Computed values

Within ωB97M-V//ωB97X-D3(BJ), the unimolecular decomposition IrO₂Cl₂⁻ → Cl + IrO₂Cl⁻ in vacuum (remark: not checked against measurements; unsure, as CCSD(T) disagrees) is found to have a dissociation energy at 0 K of 2.83 eV. the gas-phase dissociation BCl(OMe)⁻ → BCl + OCH3⁻ was studied in ωB97M-V//ωB97X-D3(BJ) (remark: not checked against measurements), where its dissociation energy at 0 K equals 3.55 eV. Within ωB97M-V//ωB97X-D3(BJ), the gas-phase dissociation NbEtF4⁻ → NbEtF3 + F⁻ (remark: not checked against measurements) is found to have a dissociation energy at 0 K of 3.69 eV. the gas-phase dissociation InBr3(thf)⁺ → InBr2(thf) + Br⁺ (thf: tetrahydrofuran) was studied in ωB97M-V//ωB97X-D3(BJ) (remark: not checked against measurements), where its dissociation energy at 0 K equals 5.84 eV. Within ωB97M-V//ωB97X-D3(BJ), the gas-phase dissociation AlH(vinyl)⁻ → AlH⁻ + C2H3 (remark: not checked against measurements) is found to have a dissociation energy at 0 K of 3.27 eV. Within ωB97M-V//ωB97X-D3(BJ), the gas-phase dissociation ZnEt(OiPr)⁺ → Zn(OiPr) + C2H5⁺ (remark: not checked against measurements) is found to have a dissociation energy at 0 K of 2.24 eV. the breakup of the free negative ion HCS⁻ into CS and H⁻ fragments was studied in ωB97M-V//ωB97X-D3(BJ) (remark: not checked against measurements), where its dissociation energy at 0 K equals 2.29 eV. Within ωB97M-V//ωB97X-D3(BJ), the gas-phase dissociation MoF5(NH2)⁻ → MoF5 + NH2⁻ (remark: not checked against measurements) is found to have a dissociation energy at 0 K of 5.07 eV. Within ωB97M-V//ωB97X-D3(BJ), the gas-phase dissociation Si(iBu)F3⁺ → Si(iBu)F2 + F⁺ (remark: not checked against measurements) is found to have a dissociation energy at 0 K of 14.14 eV. Within ωB97M-V//ωB97X-D3(BJ), the gas-phase dissociation AlH(tBu)⁻ → Al(tBu) + H⁻ (remark: not checked against measurements) is found to have a dissociation energy at 0 K of 2.28 eV. Within ωB97M-V//ωB97X-D3(BJ), the gas-phase fragmentation of precursor ion RuCl(CO)₄⁺ to product ion RuCl(CO)₃⁺ and neutral CO (remark: not checked against measurements) is found to have a dissociation energy at 0 K of 1.43 eV. the gas-phase dissociation TiCpCl2⁺ → TiCpCl + Cl⁺ was studied in ωB97M-V//ωB97X-D3(BJ) (remark: not checked against measurements), where its dissociation energy at 0 K equals 9.46 eV. Within ωB97M-V//ωB97X-D3(BJ), the gas-phase dissociation MoOF⁻ → MoF + O⁻ (remark: not checked against measurements; unsure, as CCSD(T) disagrees) is found to have a dissociation energy at 0 K of 6.23 eV. the gas-phase dissociation SiHEt3⁺ → SiHEt2⁺ + C2H5 was studied in ωB97M-V//ωB97X-D3(BJ) (remark: not checked against measurements), where its dissociation energy at 0 K equals 1.21 eV. the gas-phase dissociation NbO2⁻ → NbO⁻ + O was studied in ωB97M-V//ωB97X-D3(BJ) (remark: not checked against measurements; spin-contaminated), where its dissociation energy at 0 K equals 6.98 eV. Within ωB97M-V//ωB97X-D3(BJ), the gas-phase dissociation RhCp(N2)⁺ → Rh(N2)⁺ + Cp (remark: not checked against measurements; far from the other functionals) is found to have a dissociation energy at 0 K of 3.75 eV.